Formula	Space group	System	Theory	Frequency at 50% cumulative lattice thermal conductivity for 100 nm grains [cm⁻¹]	Frequency at 90% cumulative lattice thermal conductivity for 100 nm grains [cm⁻¹]
CaCoF6	R-3	at 300 K	r2SCAN+U	45	236
KCdCl3	Pnma	evaluated at temperature T = 300 K	r2SCAN+rVV10	41	114
Mn2SnS6	C2/m	evaluated at temperature T = 600 K	r2SCAN+rVV10	82	156
Ba4ZrAs4	P42/nmc	evaluated at temperature T = 300 K	r2SCAN+rVV10	37	85
Ag2MnInSe4	I-4	evaluated at temperature T = 300 K	r2SCAN+rVV10	25	83
Y2Be2GeO7	P-421m	evaluated at temperature T = 300 K	r2SCAN meta-GGA	83	291
Ag2MgSnS4	P-42m	evaluated at temperature T = 300 K	r2SCAN meta-GGA	60	165
MgGa2Se2S2	R-3m	at 600 K	r2SCAN+rVV10	71	120
Sr3CaS4	P4/mmm	evaluated at temperature T = 300 K	r2SCAN+rVV10	88	147
Th2N2Se	P-3m1	at 300 K	r2SCAN meta-GGA	86	151
CaCuO2	Cmcm	evaluated at temperature T = 300 K	r2SCAN meta-GGA	115	283
weberite-type Ho3TaO7	-	evaluated at temperature T = 300 K	r2SCAN meta-GGA	60	267
CoCr(BO3)2	R-3	evaluated at temperature T = 600 K	r2SCAN+U	172	332
ZnIn2Te3S	P1	evaluated at temperature T = 600 K	r2SCAN+rVV10	34	60
PdAlCr4S8	I-4m2	evaluated at temperature T = 600 K	r2SCAN meta-GGA	69	196
SmBi2O4Cl	P4/mmm	evaluated at temperature T = 600 K	r2SCAN meta-GGA	68	337
Ca3Al3SbSi2O14	P321	evaluated at temperature T = 600 K	r2SCAN meta-GGA	195	778
MnSc2Se4	C2/m	evaluated at temperature T = 600 K	r2SCAN meta-GGA	64	203
perovskite Mn2CrSbO6	-	evaluated at temperature T = 600 K	r2SCAN+U	71	364
BaNdGaO4	P212121	evaluated at temperature T = 600 K	r2SCAN meta-GGA	52	192
Sr2Sn3O8	P63mc	at 300 K	r2SCAN meta-GGA	60	208
YBiTe3	R3m	evaluated at temperature T = 600 K	r2SCAN+rVV10	34	73
defect chalcopyrite ZnAl2Te4	-	evaluated at temperature T = 600 K	r2SCAN+rVV10	42	82
YVSe4	P-1	evaluated at temperature T = 600 K	r2SCAN+rVV10	27	87